Computed values

perovskite SrHfO3 with 1 Sr vacancy and 1 O vacancy in 8 formula units, lowest arrangement found, stress-free, space group Pm, pseudocubic axes a ≤ b ≤ c, single domain at 0 K and fixed strain | r²SCAN+rVV10 with PBEsol's Born charges and ε∞ (remark: not checked against measurements) | secant permittivity along c between ±1 MV/cm 24.2 | field-induced polarization at 1 MV/cm along the c axis 2.06 μC/cm² | c-axis energy storage density (ESD) at 1 MV/cm 1.02 J/cm³
perovskite SrTiO3:Zn,La (1 Zn_Ti + 2 La_Sr per 4 f.u.), minimum-energy configuration among those sampled, fully optimized, P1 symmetry, a ≤ b ≤ c in pseudocubic notation, monodomain, clamped-cell response at 0 K | r²SCAN+rVV10 with PBEsol's Born charges and ε∞ (remark: this method missed its lab check; the cell is polar, so this may be a frozen ferroelectric's response; omits the quantum motion that keeps real SrTiO3 non-polar) | εr along a between E = −1 and +1 MV/cm 109 | induced polarization along the a axis at 1 MV/cm for the stiffer field polarity 9.23 μC/cm² | a-axis stored energy density U at 1 MV/cm for the stiffer polarity 3.95 J/cm³ | induced polarization P_ind (1 MV/cm, E ∥ a, softer sense) 9.88 μC/cm² | energy-storage density W at E = 1 MV/cm (E ∥ a, softer sense) 4.27 J/cm³
anatase TiO2 with 1 Ca for Ti and 1 O vacancy in 16 formula units, lowest arrangement found, stress-free, space group P1, the ideal anatase cell's axes a ≤ b, single domain at 0 K and fixed strain | PBEsol (remark: the same calculation in r2SCAN+rVV10 missed its lab check; functionals give different space groups; the cell is polar, so this may be a frozen ferroelectric's response) | εr along a between E = −1 and +1 MV/cm 60.3 | induced polarization along the a axis at 1 MV/cm for the stiffer field polarity 5.17 μC/cm² | a-axis stored energy density U at 1 MV/cm for the stiffer polarity 2.52 J/cm³ | induced polarization P_ind (1 MV/cm, E ∥ a, softer sense) 5.34 μC/cm² | energy-storage density W at E = 1 MV/cm (E ∥ a, softer sense) 2.60 J/cm³
rutile TiO2 with 2 Al for Ti and 2 interstitial H in 8 formula units, lowest arrangement found, stress-free, space group P1, the ideal rutile cell's axes a ≤ b, single domain at 0 K and fixed strain | r²SCAN+rVV10 with PBEsol's Born charges and ε∞ (remark: this method missed its lab check; undoped rutile TiO2 comes out much too soft) | secant permittivity along c between ±1 MV/cm 69.9 | induced dipole moment per unit volume at 1 MV/cm along +c or −c, whichever is dielectrically stiffer 5.98 μC/cm² | capacitive energy density on charging to 1 MV/cm along +c or −c, whichever is dielectrically stiffer 2.92 J/cm³ | polarization change ΔP from 0 to 1 MV/cm along the softer of the ±c directions 6.22 μC/cm² | energy storage density at 1 MV/cm in the softer direction along the c axis 3.09 J/cm³
SrZrO3 crystallized in a perovskite lattice, single-domain (110) film, -2% biaxial epitaxial strain, Pnma, apc ≤ bpc, at 0 K and constant strain | PBEsol (remark: not checked against measurements) | secant permittivity along the film normal between ±1 MV/cm 36.0 | change in out-of-plane polarization from 0 to 1 MV/cm 3.10 μC/cm² | out-of-plane energy storage density at 1 MV/cm 1.55 J/cm³
Sn-substituted perovskite SrTiO3 (3 Sn on Ti sites per 8 formula units), one stress-free quasi-random supercell, space group: P1, pseudocubic axes: a ≤ b ≤ c, single domain, temperature: 0 K, strain: fixed | r²SCAN+rVV10 with PBEsol's Born charges and ε∞ (remark: this method missed its lab check; functionals disagree on how polar it is; seems to include a switch that may be irreversible; the cell is polar, so this may be a frozen ferroelectric's response; omits the quantum motion that keeps real SrTiO3 non-polar) | secant permittivity along b between ±1 MV/cm 141 | induced dipole moment per unit volume along b at 1 MV/cm (dielectrically stiffer sense) 6.07 μC/cm² | volumetric capacitive energy density at 1 MV cm⁻¹ along b, for the field sign giving the smaller induced polarization 2.60 J/cm³ | electric-field-induced polarisation under 1 MV/cm in the more polarisable sense of the b axis 18.76 μC/cm² | energy stored per unit volume in a 1 MV/cm field along the softer of the ±b directions 3.05 J/cm³
anatase TiO2 with 4 Al for Ti and 2 O vacancies in 12 formula units, one quasi-random cell, stress-free, space group P1, the ideal anatase cell's axes a ≤ b, single domain at 0 K and fixed strain | LDA (remark: the same calculation in r2SCAN+rVV10 missed its lab check) | secant permittivity along b between ±1 MV/cm 14.6 | induced dipole moment per unit volume along b at 1 MV/cm (dielectrically stiffer sense) 1.20 μC/cm² | volumetric capacitive energy density at 1 MV cm⁻¹ along b, for the field sign giving the smaller induced polarization 0.60 J/cm³ | electric-field-induced polarisation under 1 MV/cm in the more polarisable sense of the b axis 1.21 μC/cm² | energy stored per unit volume in a 1 MV/cm field along the softer of the ±b directions 0.60 J/cm³
a (001) superlattice of rutile TiO2 and GeO2, 3 and 1 cation planes in turn, stress-free, space group Amm2, the ideal rutile cell's axes a ≤ b, single domain at 0 K and fixed strain | r²SCAN+rVV10 with PBEsol's Born charges and ε∞ (remark: this method missed its lab check; the cell is polar, so this may be a frozen ferroelectric's response; undoped rutile TiO2 comes out much too soft) | finite-field dielectric constant along the stacking direction between ±1 MV/cm 103 | induced dipole moment per unit volume perpendicular to the layers at 1 MV/cm 8.99 μC/cm² | energy storage density (ESD) for a cross-plane field of 1 MV/cm 4.37 J/cm³
SrTiO3 crystallized in a perovskite lattice, (001) film at +1% biaxial strain, space group Ima2, pseudocubic axes a ≤ b, single domain at 0 K and fixed strain | LDA (remark: the same calculation in r2SCAN+rVV10 missed its lab check; the cell is polar, so this may be a frozen ferroelectric's response; its symmetry isn't settled; omits the quantum motion that keeps real SrTiO3 non-polar) | secant permittivity along the film normal between ±1 MV/cm 139 | change in out-of-plane polarization from 0 to 1 MV/cm 12.26 μC/cm² | out-of-plane energy storage density at 1 MV/cm 5.52 J/cm³
rutile-type TiO2–SiO2 superlattice with (001) interfaces, alternating 5 and 1 cation planes, relaxed to zero stress, space group C2/m, ideal rutile axes with a ≤ b, single-domain response at constant strain and 0 K | LDA (remark: the same calculation in r2SCAN+rVV10 missed its lab check; undoped rutile TiO2 comes out much too soft) | finite-field dielectric constant along the stacking direction between ±1 MV/cm 110 | induced dipole moment per unit volume perpendicular to the layers at 1 MV/cm 9.62 μC/cm² | energy storage density (ESD) for a cross-plane field of 1 MV/cm 4.70 J/cm³
rutile TiO2 with 2 Ti replaced by Gd and 1 oxygen vacancy in a supercell of 8 formula units, configuration: lowest energy found, geometry: stress-free, space group: C2, axes: ideal rutile with a ≤ b, single domain, 0 K, fixed strain | r²SCAN+rVV10 with PBEsol's Born charges and ε∞ (remark: this method missed its lab check; undoped rutile TiO2 comes out much too soft) | secant permittivity along c between ±1 MV/cm 52.7 | field-induced polarization at 1 MV/cm along the c axis 4.57 μC/cm² | c-axis energy storage density (ESD) at 1 MV/cm 2.29 J/cm³
Zr-doped rutile TiO2 (1 Zr replacing Ti in 8 formula units), stress-free, space group C2/m, the ideal rutile cell's axes a ≤ b, single domain at 0 K and fixed strain | r²SCAN+rVV10 with PBEsol's Born charges and ε∞ (remark: this method missed its lab check; undoped rutile TiO2 comes out much too soft) | secant permittivity along c between ±1 MV/cm 213 | field-induced polarization at 1 MV/cm along the c axis 18.75 μC/cm² | c-axis energy storage density (ESD) at 1 MV/cm 8.71 J/cm³
Hf-substituted perovskite SrTiO3 (1 Hf on Ti sites per 4 formula units), stress-free, space group P1, pseudocubic axes a ≤ b ≤ c, single domain at 0 K and fixed strain | LDA (remark: the same calculation in r2SCAN+rVV10 missed its lab check; seems to include a switch that may be irreversible; the cell is polar, so this may be a frozen ferroelectric's response; its symmetry isn't settled; omits the quantum motion that keeps real SrTiO3 non-polar) | εr along a between E = −1 and +1 MV/cm 139 | induced polarization along the a axis at 1 MV/cm for the stiffer field polarity 10.16 μC/cm² | a-axis stored energy density U at 1 MV/cm for the stiffer polarity 3.90 J/cm³ | induced polarization P_ind (1 MV/cm, E ∥ a, softer sense) 14.33 μC/cm² | energy-storage density W at E = 1 MV/cm (E ∥ a, softer sense) 4.66 J/cm³
anatase-phase TiO2, (100) film at +1% biaxial strain, space group Imma, the ideal anatase cell's axes, single domain at 0 K and fixed strain | r²SCAN+rVV10 with PBEsol's Born charges and ε∞ (remark: this method missed its lab check) | secant permittivity along the film normal between ±1 MV/cm 52.6 | change in out-of-plane polarization from 0 to 1 MV/cm 4.57 μC/cm² | out-of-plane energy storage density at 1 MV/cm 2.27 J/cm³
rutile TiO2 with 2 Al for Ti and 1 O vacancy in 8 formula units, lowest arrangement found, (101) film at -2% biaxial strain, space group P1, the ideal rutile cell's axes, single domain at 0 K and fixed strain | LDA (remark: the same calculation in r2SCAN+rVV10 missed its lab check; undoped rutile TiO2 comes out much too soft) | secant permittivity along the film normal between ±1 MV/cm 56.7 | out-of-plane ΔP at 1 MV/cm (stiffer polarity) 4.84 μC/cm² | energy-storage density W at 1 MV/cm normal to the film in the stiffer sense 2.38 J/cm³
(110)-oriented rock-salt MgO/CaO superlattice, 3 and 1 cation planes in turn, stress-free, space group Pmmm, pseudocubic axes a ≤ b, single domain at 0 K and fixed strain | PBEsol (remark: not checked against measurements; r2SCAN+rVV10 misses the rise in permittivity seen in real (Be,Mg)O films) | finite-field dielectric constant along the stacking direction between ±1 MV/cm 13.3 | induced dipole moment per unit volume perpendicular to the layers at 1 MV/cm 1.09 μC/cm² | energy storage density (ESD) for a cross-plane field of 1 MV/cm 0.54 J/cm³
Si-substituted anatase TiO2 (1 Si on Ti sites per 8 formula units), (101) film at -2% biaxial strain, space group Cm, the ideal anatase cell's axes, single domain at 0 K and fixed strain | r²SCAN+rVV10 with PBEsol's Born charges and ε∞ (remark: this method missed its lab check) | secant permittivity along the film normal between ±1 MV/cm 44.1 | out-of-plane ΔP at 1 MV/cm (stiffer polarity) 3.81 μC/cm² | energy-storage density W at 1 MV/cm normal to the film in the stiffer sense 1.90 J/cm³
rutile TiO2 with 2 Ti replaced by Al and 1 oxygen vacancy in a supercell of 16 formula units, fully strained single-domain (101) epilayer on SnO2, lowest-energy configuration sampled, SG P1, axes as in ideal rutile, at 0 K and constant strain | LDA (remark: the same calculation in r2SCAN+rVV10 missed its lab check; the rutile cell can't hold a distortion that may lower it; for one orientation of the dopants; undoped rutile TiO2 comes out much too soft) | secant permittivity along the film normal between ±1 MV/cm 82.0 | out-of-plane ΔP at 1 MV/cm (stiffer polarity) 6.75 μC/cm² | energy-storage density W at 1 MV/cm normal to the film in the stiffer sense 3.31 J/cm³
rock-salt MgO with 1 Be for Mg in 16 formula units, (001) film at +2% biaxial strain, space group Cm, pseudocubic axes a ≤ b, single domain at 0 K and fixed strain | PBEsol (remark: not checked against measurements; r2SCAN+rVV10 misses the rise in permittivity seen in real (Be,Mg)O films) | secant permittivity along the film normal between ±1 MV/cm 9.10 | out-of-plane ΔP at 1 MV/cm (stiffer polarity) 0.71 μC/cm² | energy-storage density W at 1 MV/cm normal to the film in the stiffer sense 0.36 J/cm³
Sr3Ti2O7 in the Ruddlesden-Popper structure, (001) film at +2% biaxial strain, space group Cmc21, the ideal Ruddlesden-Popper cell's axes a ≤ b, single domain at 0 K and fixed strain | PBEsol (remark: the same calculation in r2SCAN+rVV10 missed its lab check; functionals give different space groups; the cell is polar, so this may be a frozen ferroelectric's response) | secant permittivity along the film normal between ±1 MV/cm 24.3 | change in out-of-plane polarization from 0 to 1 MV/cm 2.07 μC/cm² | out-of-plane energy storage density at 1 MV/cm 1.03 J/cm³
coherent, periodic (001) multilayer of perovskite-phase SrTiO3 and BaZrO3, 3 and 1 cation planes in turn, stress-free, space group Pc, pseudocubic axes a ≤ b, single domain at 0 K and fixed strain | PBEsol (remark: the same calculation in r2SCAN+rVV10 missed its lab check; the cell is polar, so this may be a frozen ferroelectric's response; omits the quantum motion that keeps real SrTiO3 non-polar) | finite-field dielectric constant along the stacking direction between ±1 MV/cm 84.5 | polarization induced by 1 MV/cm (normal to the layers, in the stiffer sense) 6.74 μC/cm² | energy density stored at 1 MV/cm (normal to the layers, in the stiffer sense) 3.25 J/cm³ | polarization induced by 1 MV/cm (normal to the layers, in the softer sense) 8.05 μC/cm² | energy density stored at 1 MV/cm (normal to the layers, in the softer sense) 4.09 J/cm³
rutile TiO2 with 2 Ti replaced by Sc and 1 oxygen vacancy in a supercell of 8 formula units, lowest arrangement found, (110) film clamped to the lattice of IrO2, space group Imm2, the ideal rutile cell's axes a ≤ b, single domain at 0 K and fixed strain | r²SCAN+rVV10 with PBEsol's Born charges and ε∞ (remark: this method missed its lab check; for one orientation of the dopants; undoped rutile TiO2 comes out much too soft) | secant permittivity along the film normal between ±1 MV/cm 18.8 | out-of-plane ΔP at 1 MV/cm (stiffer polarity) 1.55 μC/cm² | energy-storage density W at 1 MV/cm normal to the film in the stiffer sense 0.77 J/cm³
Si-doped rutile TiO2 (1 Si replacing Ti in 8 formula units), single-domain (101) layer strained to match SnO2 in plane, P1 symmetry, axes labeled as in ideal rutile, cell shape and volume fixed, T = 0 K | r²SCAN+rVV10 with PBEsol's Born charges and ε∞ (remark: this method missed its lab check; the cell is polar, so this may be a frozen ferroelectric's response; undoped rutile TiO2 comes out much too soft) | secant permittivity along the film normal between ±1 MV/cm 54.6 | out-of-plane ΔP at 1 MV/cm (stiffer polarity) 4.71 μC/cm² | energy-storage density W at 1 MV/cm normal to the film in the stiffer sense 2.35 J/cm³
Ba-substituted rutile TiO2 with interstitial hydrogen (16-f.u. supercell, 1 Ba_Ti, 2 H_i), configuration: lowest energy found, geometry: stress-free, space group: P1, axes: ideal rutile with a ≤ b, single domain, 0 K, fixed strain | LDA (remark: the same calculation in r2SCAN+rVV10 missed its lab check; the rutile cell is partly reconstructed; the rutile cell can't hold a distortion that may lower it; the cell is polar, so this may be a frozen ferroelectric's response; undoped rutile TiO2 comes out much too soft) | secant permittivity along c between ±1 MV/cm 120 | induced dipole moment per unit volume at 1 MV/cm along +c or −c, whichever is dielectrically stiffer 10.39 μC/cm² | capacitive energy density on charging to 1 MV/cm along +c or −c, whichever is dielectrically stiffer 5.15 J/cm³ | polarization change ΔP from 0 to 1 MV/cm along the softer of the ±c directions 10.64 μC/cm² | energy storage density at 1 MV/cm in the softer direction along the c axis 5.31 J/cm³